{"compound": "tetragonal (P42/nmc) ZrO2 with Ga on 6.25% of the cation sites and compensating vacancies on 1.56% of the O sites", "system": "clamped to the polar phase's (111) plane at -1% biaxial strain, in its own lowest orientation, one quasi-random Zr30Ga2O63 cell", "method": "HSE06 on r²SCAN+rVV10 geometries", "remark": "not checked against measurements", "calculated energy band gap (counting any defect levels) [eV]": 5.47}
{"compound": "polar orthorhombic (Pca21) Hf0.5Zr0.5O2 with Ge on 3.12% of the cation sites and uncompensated vacancies on 1.56% of the O sites", "system": "stress-free, one quasi-random Zr16Hf15GeO63 cell", "method": "HSE06", "remark": "not checked against measurements", "calculated energy band gap (counting any defect levels) [eV]": 3.89}
{"compound": "3-layer stack of GaS in AbbA BccB CbbC stacking", "system": "stacking order: bottom → top, anions: uppercase", "method": "HSE06 on r²SCAN+rVV10 geometries", "remark": "not checked against measurements", "calculated energy band gap [eV]": 2.65}
{"compound": "polar orthorhombic (Pca21) ZrO₂ with C on 6.25% of the cation sites", "system": "zero stress, one Zr₃₀C₂O₆₄ special quasirandom structure (SQS)", "method": "HSE06", "remark": "not checked against measurements", "calculated energy band gap (counting any defect levels) [eV]": 5.33}
{"compound": "rutile cell of 8 TiO₂ formula units with substitution of 1 Al for Ti and 1 F for O", "system": "epitaxial (001) film at a biaxial strain of -2%, most stable of the arrangements tested, Cm phase", "method": "DD-PBE0 on r²SCAN+rVV10 geometries", "remark": "not checked against measurements", "calculated energy band gap [eV]": 3.44}
{"compound": "wurtzite GaN doped with 8.33% Sc on the cation sites", "system": "(0001) growth plane, -2% biaxial strain, disorder represented by a single quasi-random Ga₄₄Sc₄N₄₈ supercell", "method": "HSE06 on r²SCAN+rVV10 geometries", "remark": "this method missed its lab check", "calculated energy band gap (counting any defect levels) [eV]": 3.54}
{"compound": "polar orthorhombic (Pca21) HfO2 with Ba on 3.12% of the cation sites and compensating vacancies on 1.56% of the O sites", "system": "clamped to the polar phase's (001) plane at +2% biaxial strain, in its own lowest orientation, one quasi-random Hf31BaO63 cell", "method": "r²SCAN+rVV10", "remark": "not checked against measurements", "calculated energy band gap (counting any defect levels) [eV]": 4.51}
{"compound": "parallel heterobilayer of ZrSe₂ on GaSe with AbbA CaB stacking", "system": "atomic planes listed from the bottom, A/B/C for anions, layers strained to share one in-plane unit cell", "method": "HSE06 on r²SCAN+rVV10 geometries", "remark": "not checked against measurements", "calculated energy band gap [eV]": 1.10}
{"compound": "antipolar orthorhombic (Pbca) ZrO2 with Ce on 6.25% of the cation sites", "system": "clamped to the polar phase's (111) plane at -2% biaxial strain, in its own lowest orientation, one quasi-random Zr30Ce2O64 cell", "method": "PBEsol", "remark": "not checked against measurements", "calculated energy band gap (counting any defect levels) [eV]": 2.33}
{"compound": "Sb-doped polar orthorhombic Hf₀.₅Zr₀.₅O₂ (Pca2₁) with Sb on 6.25% of cation sites and charge-compensating vacancies on 1.56% of O sites", "system": "stress-free, single Hf₁₅Zr₁₅Sb₂O₆₃ special quasirandom structure, collective polarization reversal through the Pbcm intermediate with oxygen crossing the cation planes", "method": "HSE06 on r²SCAN+rVV10 geometries", "calculated energy band gap (at the transition state) [eV]": 3.45}
{"compound": "polar orthorhombic (Pca21) HfO2 with Pb on 9.38% of the cation sites and compensating vacancies on 4.69% of the O sites", "system": "stress-free, one quasi-random Hf29Pb3O61 cell, uniform polarization reversal with the polar and spacer layers swapping roles", "method": "HSE06 on r²SCAN+rVV10 geometries", "calculated energy band gap (at the transition state) [eV]": 4.18}
{"compound": "monoclinic (P21/c) Hf0.5Zr0.5O2 with Fe on 18.8% of the cation sites and compensating vacancies on 4.69% of the O sites", "system": "stress-free, one quasi-random Hf13Zr13Fe6O61 cell", "method": "r²SCAN+rVV10", "remark": "not checked against measurements; an electronic state is unsure", "calculated energy band gap (counting any defect levels) [eV]": 1.44}
{"compound": "rs-Al₀.₆₇Sc₀.₃₃N doped with 2.08 cation% Ca and 2.08 anion% O", "system": "zero stress, one Al₃₁Sc₁₆CaN₄₇O special quasirandom structure (SQS)", "method": "HSE06 on r²SCAN+rVV10 geometries", "remark": "this method missed its lab check", "calculated energy band gap (counting any defect levels) [eV]": 2.57}
{"compound": "bilayer of WSSe (S-W-Se from the bottom) in AbA CbC stacking", "system": "stacking order: bottom → top, anions: uppercase", "method": "HSE06 on r²SCAN+rVV10 geometries", "remark": "not checked against measurements", "calculated energy band gap [eV]": 1.45}
{"compound": "Pca2₁ Hf₀.₅Zr₀.₅O₂ with Al on 3.12% and Ta on 3.12% of the cation sites", "system": "zero stress, one Hf₁₅Zr₁₅AlTaO₆₄ special quasirandom structure (SQS)", "method": "HSE06 on r²SCAN+rVV10 geometries", "remark": "not checked against measurements", "calculated energy band gap (counting any defect levels) [eV]": 5.26}
{"compound": "wurtzite Ga₀.₇₅Sc₀.₂₅N doped with 8.33% La on the cation sites", "system": "zero stress, single Ga₃₂Sc₁₂La₄N₄₈ SQS, lowest-energy unconstrained switching path found, 48 f.u. reversed", "method": "HSE06 on r²SCAN+rVV10 geometries", "calculated energy band gap (at the transition state) [eV]": 2.78}